{"compound": "monoclinic zirconia", "space_group": "P2₁/c", "system": "Nb–O defect pair (Nb_Zr–Oᵢ)", "method": "PBE0", "remark": "Nb_Zr–O_i(-3) is lower with its parts further apart; the host may rearrange around Nb_Zr–O_i(-3)", "transition level above valence band (-2/-3) [eV]": 5.38}
{"compound": "monoclinic Rb₂GeS₃ (201̄) surface", "space_group": "C2/m", "system": "top layer Rb, then S", "method": "r2SCAN+rVV10", "surface energy [J/m2]": 0.28}
{"compound": "LaBiOSe2", "space_group": "P4/nmm", "system": "O vacancy, in the growth that favours it most", "method": "r2SCAN+rVV10 with HSE06 band edges", "remark": "further charges may be stable; By its imaginary polar vibration the perfect crystal would distort at 0 K, and these numbers are for the undistorted form", "formation energy with Fermi level at valence band top (charge +2) [eV]": -1.31, "formation energy with Fermi level at valence band top (charge +1) [eV]": -0.30, "formation energy with Fermi level at valence band top (charge 0) [eV]": 0.71}
{"compound": "triclinic Te₂O₃F₂", "space_group": "P1̄", "system": "interstitial H atom (Hᵢ)", "method": "r2SCAN+rVV10 with HSE06 band edges", "emission width at 300 K (hole capture at charge 0) [eV]": 0.82}
{"compound": "tetragonal Cu₂BeSnSe₄", "space_group": "I4̄", "system": "Li replacing Be (Li_Be)", "method": "r2SCAN with HSE06 band edges", "unpaired electrons (charge 0)": 1, "unpaired electrons (charge -1)": 0.00}
{"compound": "rhombohedral SrCaCuAl", "space_group": "R3m", "method": "r2SCAN+rVV10", "exfoliation energy [meV/Å²]": 39.5, "exfoliation energy [meV/atom]": 161, "exfoliation energy from a better stacking [meV/Å²]": 40.0, "layer states at Fermi level [per eV per atom]": 0.51, "layer step in vacuum level [eV]": 0.18}
{"compound": "monoclinic Ba₅CaTe₆ (101̄) surface", "space_group": "C2/m", "system": "top layer Te, then Ba₅CaTe₄", "method": "r2SCAN+rVV10", "surface energy [J/m2]": 0.38}
{"compound": "tetragonal AgZnAsO₄", "space_group": "I4̄", "system": "Li replacing Zn (Li_Zn), chemical potentials set by the host's decomposition products", "method": "r2SCAN with HSE06 band edges", "remark": "further charges may be stable", "formation energy with Fermi level at valence band top (charge 0) [eV]": 0.97, "formation energy with Fermi level at valence band top (charge -1) [eV]": 2.30}
{"compound": "triclinic Na₂HfSi₂O₇", "space_group": "P1̄", "system": "Hf on the Si site (Hf_Si), atomic position 2i: 0.19, 0.56, 0.66", "method": "DD-RSH-CAM", "transition level above valence band (+2/+1) [eV]": 1.89, "transition level below conduction band (+2/+1) [eV]": 6.90, "transition level above valence band (+1/0) [eV]": 2.32, "transition level below conduction band (+1/0) [eV]": 6.47, "transition level above valence band (0/-1) [eV]": 8.17, "transition level below conduction band (0/-1) [eV]": 0.62}
{"compound": "orthorhombic ordered GeTe₀.₈S₀.₂", "space_group": "Imm2", "system": "S vacancy (V_S), under the most favorable growth conditions for the defect", "method": "r2SCAN+rVV10 with HSE06 band edges", "remark": "further charges may be stable", "formation energy with Fermi level at valence band top (charge 0) [eV]": 0.50, "formation energy with Fermi level at valence band top (charge -1) [eV]": 0.50, "formation energy with Fermi level at valence band top (charge -2) [eV]": 0.50}
{"compound": "tetragonal CaAu₄Al₈Si (001) surface", "space_group": "P4mm", "system": "top layer Ca, then Si and, on the other side, top layer Au, then 2 Al, Au, 2 Al, Au and 2 Al", "method": "DFT-r2SCAN", "mean surface energy [J/m²]": 1.19, "mean tensile surface stress averaged over directions [N/m]": -0.5}
{"compound": "SrMg3TiN4", "space_group": "I41/a", "system": "Mg vacancy, site 16f at 0.02 0.41 0.56", "method": "r2SCAN with HSE06 band edges", "transition level above valence band (-1/-2) [eV]": 1.08, "transition level below conduction band (-1/-2) [eV]": 2.51}